| formula | space group | system | method | result |
|---|---|---|---|---|
| intermetallic SrCa2Rh | Cmcm, no. 63 | - | G0W0@r2SCAN | G0W0 quasiparticle lifetime of electrons 2 eV above the Fermi level 4.2 fs; G0W0 electron inelastic mean free path at 2 eV 1.2 nm; G0W0 electron inelastic mean free path at 5 eV 0.2 nm; τh at 2 eV (G₀W₀) 4.6 fs; inelastic scattering length of holes at 2 eV in the G0W0 approximation 0.6 nm |
| intermetallic LaZrRh | P4/nmm, no. 129 | - | G0W0@r2SCAN | G0W0 quasiparticle lifetime of electrons 2 eV above the Fermi level 8.2 fs; G0W0 electron inelastic mean free path at 2 eV 1.0 nm; G0W0 electron inelastic mean free path at 5 eV 0.3 nm; τh at 2 eV (G₀W₀) 7.3 fs; inelastic scattering length of holes at 2 eV in the G0W0 approximation 1.44 nm |
| B2 PtAl | Pm-3m | - | G0W0@r2SCAN | G0W0 quasiparticle lifetime of electrons 2 eV above the Fermi level 11.9 fs; G0W0 electron inelastic mean free path at 2 eV 11.3 nm; G0W0 electron inelastic mean free path at 5 eV 4.2 nm; τh at 2 eV (G₀W₀) 5.7 fs; inelastic scattering length of holes at 2 eV in the G0W0 approximation 5.4 nm |
| zirconium niobium carbide (ZrNb2C3) | Immm, no. 71 | - | G0W0@r2SCAN | G0W0 quasiparticle lifetime of electrons 2 eV above the Fermi level 7.8 fs; G0W0 electron inelastic mean free path at 2 eV 4.0 nm; G0W0 electron inelastic mean free path at 5 eV 1.2 nm; τh at 2 eV (G₀W₀) 11.1 fs; inelastic scattering length of holes at 2 eV in the G0W0 approximation 8.2 nm |
| intermetallic Ni3In4 | C2/m, no. 12 | - | G0W0@r2SCAN | G0W0 quasiparticle lifetime of electrons 2 eV above the Fermi level 7.5 fs; G0W0 electron inelastic mean free path at 2 eV 7.0 nm; G0W0 electron inelastic mean free path at 5 eV 2.5 nm; τh at 2 eV (G₀W₀) 2.5 fs; inelastic scattering length of holes at 2 eV in the G0W0 approximation 0.3 nm |
| Nb2C | Pnma | - | G0W0@r2SCAN | G0W0 quasiparticle lifetime of electrons 2 eV above the Fermi level 10.0 fs; G0W0 electron inelastic mean free path at 2 eV 4.8 nm; G0W0 electron inelastic mean free path at 5 eV 0.6 nm; τh at 2 eV (G₀W₀) 4.9 fs; inelastic scattering length of holes at 2 eV in the G0W0 approximation 1.3 nm |
| Ta3Te2 | I4/mmm | - | G0W0@r2SCAN | G0W0 quasiparticle lifetime of electrons 2 eV above the Fermi level 7.2 fs; G0W0 electron inelastic mean free path at 2 eV 2.72 nm; G0W0 electron inelastic mean free path at 5 eV 0.8 nm; τh at 2 eV (G₀W₀) 7.3 fs; inelastic scattering length of holes at 2 eV in the G0W0 approximation 2.4 nm |
| intermetallic ThCu4Al8 | I4/mmm, no. 139 | - | G0W0@r2SCAN | G0W0 quasiparticle lifetime of electrons 2 eV above the Fermi level 6.8 fs; G0W0 electron inelastic mean free path at 2 eV 2.8 nm; G0W0 electron inelastic mean free path at 5 eV 0.7 nm; τh at 2 eV (G₀W₀) 14.3 fs; inelastic scattering length of holes at 2 eV in the G0W0 approximation 6.3 nm |
| Zr2PTe | R3m | - | G0W0@r2SCAN | G0W0 quasiparticle lifetime of electrons 2 eV above the Fermi level 4.6 fs; G0W0 electron inelastic mean free path at 2 eV 1.4 nm; G0W0 electron inelastic mean free path at 5 eV 0.6 nm; τh at 2 eV (G₀W₀) 7.3 fs; inelastic scattering length of holes at 2 eV in the G0W0 approximation 2.8 nm |
| TiAl3-type TaGa3 | - | - | G0W0@r2SCAN | G0W0 quasiparticle lifetime of electrons 2 eV above the Fermi level 10.9 fs; G0W0 electron inelastic mean free path at 2 eV 5.6 nm; G0W0 electron inelastic mean free path at 5 eV 1.8 nm; τh at 2 eV (G₀W₀) 13.9 fs; inelastic scattering length of holes at 2 eV in the G0W0 approximation 8.3 nm |
| titanium aluminum carbide (Ti6Al2C) | Fm-3m, no. 225 | - | G0W0@r2SCAN | G0W0 quasiparticle lifetime of electrons 2 eV above the Fermi level 3.6 fs; G0W0 electron inelastic mean free path at 2 eV 0.6 nm; G0W0 electron inelastic mean free path at 5 eV 0.3 nm; τh at 2 eV (G₀W₀) 3.7 fs; inelastic scattering length of holes at 2 eV in the G0W0 approximation 0.7 nm |
| yttrium aluminum sulfide (Y5AlS4) | I4/m, no. 87 | - | G0W0@r2SCAN | G0W0 quasiparticle lifetime of electrons 2 eV above the Fermi level 6.7 fs; G0W0 electron inelastic mean free path at 2 eV 3.4 nm; G0W0 electron inelastic mean free path at 5 eV 0.7 nm |
| intermetallic LiAg2Cd | Pmmn, no. 59 | - | G0W0@r2SCAN | G0W0 quasiparticle lifetime of electrons 2 eV above the Fermi level 10.3 fs; G0W0 electron inelastic mean free path at 2 eV 12.2 nm; G0W0 electron inelastic mean free path at 5 eV 2.98 nm; τh at 2 eV (G₀W₀) 7.8 fs; inelastic scattering length of holes at 2 eV in the G0W0 approximation 8.3 nm |
| intermetallic Hf3Sn | I4/mmm, no. 139 | - | G0W0@r2SCAN | G0W0 quasiparticle lifetime of electrons 2 eV above the Fermi level 4.3 fs; G0W0 electron inelastic mean free path at 2 eV 1.7 nm; G0W0 electron inelastic mean free path at 5 eV 0.5 nm; τh at 2 eV (G₀W₀) 3.4 fs; inelastic scattering length of holes at 2 eV in the G0W0 approximation 0.9 nm |
| scandium bismuth telluride (Sc2BiTe) | P63/mmc, no. 194 | start: r²SCAN | G0W0@r2SCAN | G0W0 quasiparticle lifetime of electrons 2 eV above the Fermi level 1.87 fs; G0W0 electron inelastic mean free path at 2 eV 0.4 nm; τh at 2 eV (G₀W₀) 9.6 fs; inelastic scattering length of holes at 2 eV in the G0W0 approximation 3.5 nm; G0W0 electron inelastic mean free path at 5 eV 0.8 nm |
| theta-dinickel silicide | P63/mmc, no. 194 | - | G0W0@r2SCAN | G0W0 quasiparticle lifetime of electrons 2 eV above the Fermi level 8.5 fs; G0W0 electron inelastic mean free path at 2 eV 5.7 nm; G0W0 electron inelastic mean free path at 5 eV 2.2 nm; τh at 2 eV (G₀W₀) 3.7 fs; inelastic scattering length of holes at 2 eV in the G0W0 approximation 0.5 nm |